Simulation summary

Si-N bond breaking by F⁻(aq) in SiCN modeled as a SiF₃-N(CH₃)₂ cluster, 3 further explicit waters, etchant at 1 mol/L, associative path / ωB97M-V/SMD//B3LYP-D4 (remark: this method missed its lab check) / relative electronic energy of the pre-reactive complex (separated reactants set to zero): -22.7 kJ mol⁻¹ / electronic energy of the first transition state (Si-F bond formation) relative to the separated reactants: -24.4 kJ mol⁻¹ / electronic energy of INT1 (adduct) relative to the isolated reactants: -85.5 kJ mol⁻¹ / relative electronic energy of TS2 (Si–O bond forming, separated reactants = 0): -61.5 kJ mol⁻¹ / INT2 (adduct) electronic energy relative to infinitely separated reactants: -72.6 kJ mol⁻¹ / relative electronic energy of TS3 (transfer of 3 H, separated reactants = 0): -67.5 kJ mol⁻¹
Pd₂Si (space group #189), Ir replacing Pd, the lowest of the inequivalent sites, rich limits set by the pure elements or spontaneous vacancies, ignoring other compounds / DFT (r2SCAN) (remark: not checked against measurements) / defect formation energy of dissolved Ir, Pd-rich chemical potentials, bulk Ir reference: 0.20 eV / defect formation energy of dissolved Ir, Si-rich chemical potentials, bulk Ir reference: -0.84 eV